{"compound": "Sn2Si3C4Ge", "space_group": "Cm", "system": "+3% biaxial strain in the (001) plane", "method": "GGA-PBEsol", "cell volume per atom [Å³ per atom]": 15.0}
{"compound": "Co3Fe", "space_group": "Pmm2, orthorhombic", "system": "(001) biaxial strain, ε = +0.5%", "method": "EAM (force field)", "cell volume per atom [Å³ per atom]": 11.2}
{"compound": "SbB5N6", "space_group": "P3m1", "method": "GGA-PBE", "density of states within about 0.4 eV of the Fermi energy [states/eV per atom]": 0.137}
{"compound": "iron monoantimonide (FeSb)", "space_group": "Cmcm, orthorhombic", "method": "LAK", "net magnetization [μ_B/atom]": 0.00}
{"compound": "fluorite-type cobalt disilicide", "system": "(110) biaxial strain, ε = -0.75%", "method": "GGA-PBEsol", "density of states within about 0.2 eV of the Fermi energy [states/eV per atom]": 0.337, "average vF [10⁵ m/s]": 7.538, "strain energy Es [meV atom⁻¹]": 1.566, "mean biaxial stress (tension positive) [GPa]": -2.660}
{"compound": "Nb2WTiO8", "space_group": "Pm", "method": "DFT-LDA", "density of states within about 0.4 eV of the Fermi energy [states/eV per atom]": 0.462}
{"compound": "MgCd2SeTe2", "space_group": "P3m1", "method": "r²SCAN", "lowest zone-center optical phonon frequency (negative if imaginary) [cm^-1]": 27.62}
{"compound": "NbTaSe5", "space_group": "Amm2, orthorhombic", "method": "LAK", "density of states within about 0.2 eV of the Fermi energy [states/eV per atom]": 0.552}
{"compound": "MnHf", "space_group": "P-6m2, hexagonal", "method": "GGA-PBE", "remark": "not the ground state", "lowest zone-center optical phonon frequency (negative if imaginary) [cm^-1]": 115.1}
{"compound": "In3As2Sb", "space_group": "I-4m2, tetragonal", "method": "GGA-PBEsol", "incompressibility [GPa]": 51}
{"compound": "In3PAs2", "space_group": "P3m1", "method": "GGA-PBE", "remark": "doubtful", "c44 [GPa]": 22.91, "Hill-averaged Poisson ratio": 0.295, "empirically estimated Vickers hardness [GPa]": 3.705, "vL (polycrystal) [km/s]": 4.071, "polycrystalline transverse sound velocity [km/s]": 2.196, "Debye characteristic temperature from elastic data [K]": 238.7}
{"compound": "NbCrN2", "space_group": "R-3m, rhombohedral", "system": "under 5 GPa pressure", "method": "GGA-PBEsol", "volumetric strain [%]": -1.621}
{"compound": "In2Al2PSb3", "space_group": "Pmm2", "method": "GGA-PBEsol", "remark": "doubtful", "directionally averaged hole effective mass (harmonic mean) [m₀]": 0.096}
{"compound": "romarchite (tin monoxide)", "system": "(001) biaxial strain, ε = +1.5%", "method": "r²SCAN+D3(BJ)-ATM", "strain energy Es [meV atom⁻¹]": 4.451, "mean biaxial stress (tension positive) [GPa]": 2.716}
{"compound": "MgCdSe2", "space_group": "R3m", "method": "HSE", "calculated E_gap [eV]": 2.08}
{"compound": "ordered Zr0.5Ti0.5O2", "space_group": "Cmmm, orthorhombic", "system": "(001) biaxial strain, ε = -0.5%", "method": "DFT-LDA", "remark": "doubtful", "CBM effective mass [m₀]": 0.89}
{"compound": "ordered Hf0.5Ti0.5O2", "space_group": "I-4m2, tetragonal", "system": "(110) biaxial strain, ε = +1%", "method": "RPBE", "calculated lowest direct band-gap energy E_dir [eV]": 2.380}
{"compound": "K3Cl2Br", "space_group": "Immm, orthorhombic", "method": "WC", "formation energy from the elements [eV per atom]": -2.07}
{"compound": "Y2CoAl8", "space_group": "P4/mmm", "method": "GGA-PBE", "cell volume per atom [Å³ per atom]": 18.1}
{"compound": "AlB2N3", "space_group": "Cm, monoclinic", "system": "under 4 GPa pressure", "method": "rev-vdW-DF2", "cell volume per atom [Å³ per atom]": 8.8}
{"compound": "ordered Mg0.5Zn0.5Se", "space_group": "P4/mmm, tetragonal", "system": "strained +2.25% in shear between [110] and [001]", "method": "WC", "strain energy Es [meV atom⁻¹]": 1.238, "shearing stress (τ) [GPa]": 0.895}
{"compound": "Si3GeSn2", "space_group": "I-4m2, tetragonal", "system": "strained +6.75% in shear between [001] and [110]", "method": "GGA-PBEsol", "average nearest-neighbor distance ⟨dNN⟩ [Å]": 2.492, "shortest Ge nearest-neighbour distance [Å]": 2.433, "d_max from Ge to its first coordination shell [Å]": 2.483}
{"compound": "Pt2Si", "space_group": "I4/mmm", "system": "+3.6% biaxial strain in the (110) plane, other dimensions held", "method": "vdW-DF", "remark": "doubtful: the differences between the cells may be largely numerical noise or rounding; without LO-TO splitting", "highest optical phonon frequency at Γ [cm^-1]": 242}
{"compound": "SnS", "space_group": "Pnma", "method": "GGA-PBEsol", "Debye characteristic temperature from elastic data [K]": 247.6, "experiment": "Debye temperature 198 K (from elastic constants, ultrasonic pulse echo)"}